DFT results

| compound | space group | case | method | remark | surface energy γ [J/m^2] |
|---|---|---|---|---|---|
| intermetallic Zr₃RhCo₂Ga₃ | P-62m, hexagonal | (10-10) surface, film thickness 12.0 Å | HSEsol | doubtful: it includes the strain energy of another functional's geometry | 2.4 |
| In₂AlN₂As | Imm2, orthorhombic | (100) surface, film thickness 3.7 Å | SOGGA | doubtful: it includes the strain energy of another functional's geometry | 0.7 |
| intermetallic Zr₅Rh₄Cu | P4/mmm, tetragonal | (110) surface, film thickness 4.6 Å | PET-OMAD-S (machine-learned potential) | - | 1.4 |
| In₄GaPAs₄ | Cm, monoclinic | (010) surface, film thickness 6.3 Å | r²SCAN | - | 0.6 |
| RuB | P-6m2 | (11-20) surface, 9.9 Å film | SevenNet-0 (machine-learned potential) | - | 2.4 |
| intermetallic Pd₂Ag₇ | P-31m, trigonal | (0001) surface, film thickness 13.9 Å | EAM (force field) | - | 0.8 |
| PtNi₂Si₃ (platinum nickel silicide) | R3m, rhombohedral | (11-20) surface, film thickness 3.7 Å | GGA-PBEsol | doubtful: the cells may differ in a second way, such as a distortion that only some of them made, so their differences needn't come from the stated change | 1.6 |
| Nb2Ru | I4/mmm | (001) surface, 4.8 Å film | GGA-PBEsol | - | 3.2 |
| intermetallic ZrPd₅In₄ | P4/mmm, tetragonal | (110) surface, film thickness 4.7 Å | GGA-PBEsol | - | 1.0 |
| SrCuGaSi₂ (strontium copper gallium silicide) | I-4m2, tetragonal | (100) surface, film thickness 8.5 Å | HSE | doubtful: it includes the strain energy of another functional's geometry | 0.8 |
| OsSbTe | P2₁/c, monoclinic | (001) surface, film thickness 9.2 Å | HSE | doubtful: it includes the strain energy of another functional's geometry | 1.2 |
| MgTiIrAl | F-43m | (110) surface, 8.8 Å film | WC | doubtful: it includes the strain energy of another functional's geometry | 1.9 |
| intermetallic PdTl₂ | I4/mcm, tetragonal | (101) surface, film thickness 10.9 Å | r2SCAN+SOC | doubtful: it includes the strain energy of another functional's geometry | 0.5 |
| Zr₄N₅ (zirconium nitride) | C2/m, monoclinic | (001) surface, film thickness 20.4 Å | HSEsol | doubtful: it includes the strain energy of another functional's geometry | 1.4 |
| Nb₄WSi₃ (niobium tungsten silicide) | I4/mcm, tetragonal | (101) surface, film thickness 6.7 Å | HISS | doubtful: it includes the strain energy of another functional's geometry | 2.6 |
| intermetallic BaMg₂AuAg | I4mm, tetragonal | (100) surface, film thickness 8.9 Å | PET-OMAD-S (machine-learned potential) | - | 0.7 |
| Ag5Al | P-62m | (10-10) surface, 17.1 Å film | EAM (force field) | - | 1.1 |
| intermetallic TiNb₄ | C2/m, monoclinic | (100) surface, film thickness 13.4 Å | r2SCAN+D3(BJ)-ATM | - | 2.8 |
| Ti₂NbSb (titanium niobium antimonide) | P4/mmm, tetragonal | (110) surface, film thickness 9.7 Å | HSE | doubtful: it includes the strain energy of another functional's geometry | 1.5 |
| La₂FeAlO₆ (lanthanum iron aluminum oxide) | I4/m, tetragonal | (100) surface, film thickness 10.8 Å | GGA-PBEsol | not the ground state | 1.1 |
| intermetallic CoNi₄Cu₅ | C2/m, monoclinic | (100) surface, film thickness 12.4 Å | EAM (force field) | - | 1.9 |
| La₄CoTe₂ (lanthanum cobalt telluride) | I4/mmm, tetragonal | (100) surface, film thickness 4.8 Å | r2SCAN+rVV10 | doubtful: it includes the strain energy of another functional's geometry | 0.8 |
| MnRh5In4 | P4/mmm | (110) surface, 6.7 Å film | HSE03 | doubtful: it includes the strain energy of another functional's geometry | 1.4 |
| intermetallic SrMgGa₄ | P-6m2, hexagonal | (11-20) surface, film thickness 11.0 Å | GGA-PBEsol | - | 0.8 |
| EuNiGe₃ (europium nickel germanide) | I4mm, tetragonal | (100) surface, film thickness 4.3 Å | GGA-PBEsol | - | 1.0 |
| Cd₄ZnS₃Se₂ | Cm, monoclinic | (010) surface, film thickness 6.2 Å | GGA-PBEsol | - | 0.4 |
| orthorhombic yttrium nickelate | - | (001) surface, film thickness 5.1 Å | CHGNet 0.3.0 (machine-learned potential) | - | 0.9 |
| intermetallic La₂IrPd | P4/mmm, tetragonal | (110) surface, film thickness 7.6 Å | GGA-PBEsol | - | 0.9 |
| intermetallic TaZn₈ | I4/mmm, tetragonal | (100) surface, film thickness 4.1 Å | WC | doubtful: it includes the strain energy of another functional's geometry | 1.7 |
| intermetallic Zr₃CoAl₃Sn₂ | P-62m, hexagonal | (10-10) surface, film thickness 18.1 Å | MACE-MPA-0 (machine-learned potential) | - | 1.2 |
| TiAlN2 | R-3m | (11-20) surface, 7.2 Å film | GGA-PBEsol | - | 3.0 |
| LaYPS | R3m | (11-20) surface, 8.1 Å film | HSE | doubtful: it includes the strain energy of another functional's geometry | 1.3 |